First-principles data

orthorhombic WSO2 [Cmmm, #65]
functional: PBEsol
remark: doubtful: the cell and its end members may not have kept one structure
ΔH_mix relative to WO3 (P6/mmm) and WS3 (P6/mmm): 257.1 meV atom⁻¹